Computed values

Li2Rh in P6/mmm, No. 191
functional: r2SCAN
ΔHf: -0.1 eV atom⁻¹

CuAl3O2N2 in P-3m1, No. 164
functional: r²SCAN+rVV10
ΔHf: -1.9 eV atom⁻¹

RbSr10SnSb9 in Iba2
functional: r²SCANh
ΔHf: -1.2 eV atom⁻¹

Ca3Ni2Ga3 in Cmcm
functional: r2SCAN
ΔHf: -0.5 eV atom⁻¹

YMg2Si2 in P4/mmm, No. 123
functional: r2SCAN
ΔHf: -0.4 eV atom⁻¹

Cu2B2Se3S in C2, No. 5
functional: HSE06
ΔHf: -0.3 eV atom⁻¹

WMoSe2S2 in Pm, No. 6
functional: r²SCAN+rVV10
ΔHf: -0.8 eV atom⁻¹

LuCo2Si2 in P4/nmm, No. 129
functional: r2SCAN
ΔHf: -0.7 eV atom⁻¹

V5O4S in P63/mmc
functional: r2SCAN
ΔHf: -2.0 eV atom⁻¹

Sc4AlN4 in I4/mmm
functional: PBEsol
ΔHf: -1.8 eV atom⁻¹

Mg3Rh4Al in Im-3m, No. 229
functional: r2SCAN
ΔHf: -0.7 eV atom⁻¹

L12 LiAl3
functional: r2SCAN
ΔHf: -0.1 eV atom⁻¹

Ca2HfSnN4 in R-3m
functional: r²SCAN+rVV10
ΔHf: -1.3 eV atom⁻¹

Rb5Na2Er3(IO3)F15 in P3m1, No. 156
functional: r²SCAN+rVV10
ΔHf: -3.3 eV atom⁻¹

RuGa4 in Im-3m, No. 229
functional: r²SCAN+rVV10
ΔHf: -0.2 eV atom⁻¹

Ca2Al3 in Cmcm, No. 63
functional: r²SCAN+rVV10
ΔHf: -0.3 eV atom⁻¹

GeSi3 in R3m
functional: r²SCAN+rVV10
ΔHf: 0.0 eV atom⁻¹

AgCl in P63/mmc
functional: r2SCAN
ΔHf: -0.6 eV atom⁻¹
experiment: AgCl (cubic, Fm-3m): formation enthalpy -127 kJ/mol (293 K)

AlGeSe in R-3m, No. 166
functional: r²SCAN+rVV10
ΔHf: -0.6 eV atom⁻¹

WMo2Sb4AsTe2 in I4/mmm
functional: r²SCAN+rVV10
ΔHf: -0.1 eV atom⁻¹

CaZnO2 in R-3m
functional: r2SCAN
ΔHf: -2.3 eV atom⁻¹

Rb5O in P-6, No. 174
functional: optB86b-vdW
ΔHf: -0.6 eV atom⁻¹

Ba4LaO5 in I4
functional: r2SCAN
ΔHf: -2.8 eV atom⁻¹

YMgIn3SnN6 in P21, No. 4
functional: r2SCAN
ΔHf: -0.5 eV atom⁻¹

K4Pr2TeSe2S4 in P2, No. 3
functional: r2SCAN
ΔHf: -1.7 eV atom⁻¹

Sc2Hf5N8 in Immm, No. 71
functional: r2SCAN
ΔHf: -1.9 eV atom⁻¹

MnFeO2 in P-4m2, No. 115
functional: r²SCAN+U
ΔHf: -1.7 eV atom⁻¹

InNb3Te2I6 in P3m1, No. 156
functional: r²SCAN+rVV10
ΔHf: -0.5 eV atom⁻¹

titanium tritelluride (TiTe3) in P21/m, No. 11
functional: vdW-DF3-opt2
ΔHf: -0.5 eV atom⁻¹

BaPt in P63/mmc
functional: r²SCAN+rVV10
ΔHf: -0.9 eV atom⁻¹

Cu5O2(AsO4)2 in P-1, No. 2
functional: r²SCAN+U
ΔHf: -1.1 eV atom⁻¹

In2AlN3 in Cmc21, No. 36
functional: r²SCANh
ΔHf: -0.6 eV atom⁻¹